First-principles data

Nb2TaVN4 [P-6m2] (P-6m2 ordering, 9% unlike pairs) was studied in LAK (remark: doubtful: it includes the strain energy of another functional's geometry), where its energy relative to the P3m1 order with 9% unlike pairs equals 0.087 meV/atom.